Calculated properties

Ta₃NbC (C2/m) was studied in PBEsol (remark: without LO-TO splitting), where its ω_max(Γ) equals 778 cm^-1.
Sr₂Au₃ZnGa₄ (P4̄m2) was studied in r2SCAN, where its density of electronic states g(E) within roughly 0.4 eV on either side of the Fermi level equals 0.426 states/eV per atom.
Within HSE06, the (110) facet of HfPdAgIn (F4̄3m) (11.6 Å thick film) is found to have a theoretical band gap E_g of 0.0 eV.
CoPt₅ (P4/mmm) was studied in PBEsol, where its polycrystalline shear wave velocity equals 2.078 km/s and its elastic-constant Debye temperature T_D equals 286.5 K.
Within r2SCAN, InGaAl₂P₂Sb₂ (Cm) is found to have an avg. distance from Ga to its 4 NNs of 2.547 Å and an avg. distance from In to its 4 NNs of 2.672 Å.
Gallium on the zinc site in La₃Pt₄Zn₄ (C2/m) (1/12 substitution) was studied in r2SCAN, where its density of electronic states g(E) within roughly 0.4 eV on either side of the Fermi level equals 0.498 states/eV per atom.
NaCaIrH₆ (F4̄3m) was studied in r2SCANh, where its theoretical largest gap near E_F equals 4.629 eV and its theoretical electronic gap between occupied and empty levels equals 4.629 eV.
Mo₂Pt₄Ni₃ (C2/m) was studied in HSE06, where its density of electronic states g(E) within roughly 0.4 eV on either side of the Fermi level equals 0.404 states/eV per atom.
Within PBEsol, the (100) facet of MgSc₂Au₂ (P4/mbm) (19.1 Å thick film) is found to have a workfunction of 3.6 eV.
Thallium on the gallium site (5-fold site) in Ba₂CuGa₃Al₄ (C222) (1/9 substitution) was studied in r2SCAN, where its unit cell dimension a equals 6.372 Å, its b equals 6.386 Å, its unit-cell edge length c equals 11.06 Å, its average nearest-neighbor distance at the 5-coordinate dopant site equals 2.868 Å and its change in cell volume per atom equals 1.675 %.
A neutral boron vacancy defect in Na₂B₂Se₇ (P1̄) (44-site supercell) was studied in vdW-DF2, where its total spin moment m_s of the cell equals 1.006 μB and its largest local spin magnetic moment μ_spin equals 0.291 μB.
ZrCu₆Ga₆ (Immm) was studied in OFR2, where its density of electronic states g(E) within roughly 0.4 eV on either side of the Fermi level equals 0.254 states/eV per atom.
A neutral O vacancy in CaTeO4 (I41/a) (24-atom cell, from the pure elements) was studied in MACE-MPA-0 (machine-learned potential), where its formation energy equals 1.1 eV.
Within PBEsol, Fe3Co6Ni2Pd4 (Cm) is found to have an E_form of 0.1 eV per atom.
Neutral hydrogen in an interstitial position in CrPt₆Au (P4/mmm) (32-site supercell) was studied in PBEsol+DMFT, where its highest long-lived on-site d-electron moment in the paramagnetic (PM) phase equals 3.346 μB and its largest instantaneous d-shell magnetic moment equals 3.622 μB.
Within HSE06+D3(BJ), a sheet of In3Ga3STe5 (Cm) (2 layers) is found to have a theoretical band gap E_g of 1.7 eV.